We ran LAK with a full core hole on r2SCAN geometries on a hydroxyl's O at interstitial H (charge +1) in low-density amorphous structure of InGaZnO4 at 4.75 grams per cubic centimetre (remark: such values missed their lab check; a learned potential made the glass; some sites include a lasting rearrangement of the glass) and found that its 1σ(ΔE_centroid) for O K-edge absorption over 16 sites is 0.23 eV, its shift of the centroid of the O K-edge absorption (relative to the same atom without the defect, mean over the 3 sites where it's bonded to 2 In) is 0.97 eV, its mean O K-edge XAS centroid shift for the 3 sites bonded to 2 In and 1 Zn, relative to the same atom in the defect-free structure is 0.73 eV and its mean O K-edge XAS centroid shift for the 6 sites bonded to 1 In and 2 Zn, relative to the same atom in the defect-free structure is 0.81 eV.